Calculated properties

When a neutral missing P atom (site 3 of 8) in ordered In0.375Ga0.125Al0.5P (Pm, no. 6) (32-atom simulation cell, with respect to the elemental phases) is calculated with SevenNet-0+D3(BJ) (machine-learned potential), the formation enthalpy is 2.6 eV.

When a neutral Sb interstitial in ordered In0.625Al0.375As0.75Sb0.25 (P1, no. 1) (32-site supercell) is calculated with HSE06, the calculated ε(lowest unoccupied) − ε(highest occupied) is 0.000 eV.

When a neutral missing La atom in Ca3La2 (R-3m, no. 166) (supercell size: 35 atoms, chemical potential limit: Ca-rich) is calculated with PET-OMat-S (machine-learned potential), the formation enthalpy is 1.5 eV.

When Fe substituting for Mg in MgC2 (P42/mnm) (1 in 16) is calculated with r2SCAN, the net spin magnetization integrated over the cell is 2 Bohr magnetons and the largest atomic spin magnetic moment is 1.954 Bohr magnetons.